Rb3HSe2O8 in C2/m
functional: DFT-r2SCAN
m_e*: 0.58 m0

cesium bismuth beryllium bromide CsBiBe2Br8 in R-3
functional: r2SCAN+rVV10
m_e*: 3.00 m0

cadmium iodide CdI2 in R-3m
functional: r2SCAN+rVV10
m_e*: 0.60 m0

cesium europium manganese oxide CsEuMnO3 in Cmcm
functional: r2SCAN+U
m_e*: 14.00 m0

Ca3SeO6 in R-3
functional: DFT-r2SCAN
m_e*: 0.79 m0

NaMnBrCl2 in Cmcm
functional: r2SCAN+U
m_e*: 2.00 m0

titanium tantalum oxide TiTa3O6 in R-3
functional: r2SCAN+U
m_e*: 4.70 m0

C8H11N5O4 in P-1
functional: r2SCAN+rVV10
m_e*: 8.30 m0

thallium zinc tin telluride Tl2ZnSnTe4 in I-42m
functional: r2SCAN+rVV10
m_e*: 0.20 m0

Cu4FeGe2S7 in C2
functional: DFT-r2SCAN
m_e*: 7.20 m0

rubidium thallium beryllium fluoride Rb3TlBe2F8 in P-3m1
functional: DFT-r2SCAN
m_e*: 2.10 m0

Nb2NiOsSn2 intermetallic in I-42d
functional: DFT-r2SCAN
m_e*: 0.80 m0

Cd3O2(SO4) in P-1
functional: DFT-r2SCAN
m_e*: 0.36 m0

silver chromium hafnium sulfide AgCrHfS4 in P2/m
functional: DFT-r2SCAN
m_e*: 0.67 m0

sodium scandium molybdenum oxide Na2ScMoO4 in P2/m
functional: r2SCAN+U
m_e*: 3.50 m0

francium silver sulfide FrAgS in Cmcm
functional: r2SCAN+rVV10
m_e*: 0.38 m0

Ca3SbP in C2/m
functional: r2SCAN+rVV10
m_e*: 0.59 m0

cesium lithium silver selenide Cs2LiAgSe2 in Ibam
functional: r2SCAN+rVV10
m_e*: 0.28 m0

zinc cobalt oxide Zn2CoO4 in P4122
functional: r2SCAN+U
m_e*: 8.10 m0

CsHgF6 in C2/m
functional: DFT-r2SCAN
m_e*: 13.00 m0

Sr8Sb4OF2 in I4/mmm
functional: r2SCAN+rVV10
m_e*: 0.29 m0

barium gadolinium molybdenum oxide Ba2GdMoO6 in C2/m
functional: r2SCAN+U
m_e*: 0.82 m0

C14H18N4O4S2 in P-1
functional: r2SCAN+rVV10
m_e*: 7.10 m0

Tl2TiTe3O12 in C2
functional: DFT-r2SCAN
m_e*: 0.66 m0

strontium silver lead chloride SrAg2PbCl6 in R-3
functional: r2SCAN+rVV10
m_e*: 0.79 m0

C18H8F2S2 in P21/c
functional: r2SCAN+rVV10
m_e*: 4.70 m0

Na4BaBi2 in R-3m
functional: r2SCAN+rVV10
m_e*: 0.09 m0

BaCuSbTe3 in P21/m
functional: r2SCAN+rVV10
m_e*: 0.27 m0

Ca2VO3(AsO4) in Cm
functional: DFT-r2SCAN
m_e*: 10.00 m0

KIO3 in R3
functional: DFT-r2SCAN
m_e*: 0.67 m0

LiPb2B5O10 in P21/m
functional: DFT-r2SCAN
m_e*: 0.74 m0

AgCuF6 in R-3
functional: DFT-r2SCAN
m_e*: 2.60 m0